LAK on r2SCAN geometries gives a Ga atom (with a share of the trapped electrons; neighbours O at 1.84, 1.88 and 1.88 Å; nearest metal In at 2.64 Å; 4.38 Å from the defect) at an O vacancy holding one H (charge -1; as H on metal; the missing O was bonded to 1 In, 1 Ga and 2 Zn; nearest metals Zn at 1.7 Å, Ga at 2.0 Å, Zn at 2.3 Å, In at 2.5 Å and Zn at 3.2 Å) in InGaZnO$_{4}$ (amorphous, low density, 4.75 g/cm³) (remark: such values missed their lab check; a learned potential made the glass; it may ionize in a larger cell; metals trap two of the electrons, and in HSE06 such forms are almost never as stable as charge +1) a ⁷¹Ga quadrupole coupling C_Q (eQV_zz/h) of 10.0 MHz and an EFG asymmetry parameter η of 0.68.